When Al₅Co₆Ge (No. 65) is calculated with r²SCAN, the shear modulus μ is 121 GPa and the elastic modulus is 299 GPa. When Fe₁₁Ta₉Sb₁₀ (No. 115) is calculated with r²SCAN, the shear modulus μ is 92 GPa and the elastic modulus is 235 GPa. We ran r²SCAN+rVV10 on WHgS₂ (No. 164) and found that its shear modulus μ is 25 GPa and its elastic modulus is 65 GPa. When Rh₃Ho₂Ge (No. 166) is calculated with r²SCAN, the shear modulus μ is 58 GPa and the elastic modulus is 154 GPa. We ran GGA-PBEsol on SnAu₂Li₂Sb (No. 115) and found that its shear modulus μ is 17 GPa and its elastic modulus is 48 GPa. We ran r²SCAN on Zr₈C₃O₂ (No. 12) and found that its shear modulus μ is 95 GPa and its elastic modulus is 239 GPa. When Ti₂O₂Te (No. 5) is calculated with r²SCAN+U, the shear modulus μ is 51 GPa and the elastic modulus is 134 GPa. We ran r²SCAN on BiFePa (No. 216) and found that its shear modulus μ is 40 GPa and its elastic modulus is 103 GPa. When ZnCdTeSe (No. 160) is calculated with r²SCAN+rVV10, the shear modulus μ is 19 GPa and the elastic modulus is 51 GPa. When Nb₂ZrC₃ (No. 194) is calculated with r²SCAN, the shear modulus μ is 187 GPa and the elastic modulus is 457 GPa. We ran r²SCAN on Ga₄InZn₃Cd₂As₅S₅ (No. 25) and found that its shear modulus μ is 34 GPa and its elastic modulus is 87 GPa. When Ta3Ru5 (Pbam) is calculated with r²SCAN, the shear modulus μ is 120 GPa and the elastic modulus is 315 GPa.